{"formula": "C54 titanium disilicide", "sg": "#70", "case": "substitutional Ge impurity at the Si site", "xc": "RPBE", "remark": "not checked against measurements", "relaxation volume [Å^3]": 3.0, "rate of change of formation energy with (001) in-plane biaxial tensile strain [meV/%]": -44, "strain derivative of the defect formation energy under uniaxial tension along [100] [meV/%]": -21}